the Cu(100) surface carrying 15.8 adsorbed fluorine atoms per nm², with no termination before adsorption (1.01 nm² cell) was studied in r2SCAN+rVV10 (remark: a rebuilt layer, which a real surface needn't reach; from a provisional projection), where its mean Cu–Cu back-bond ICOHP before modification (intact bonds, lifted surface Cu bonded to 4 added F) equals -1.08 eV and its bond-averaged ICOHP of the back bonds to Cu left intact by the modification (modified surface, outwardly displaced surface Cu bound to 4 added F) equals -0.06 eV.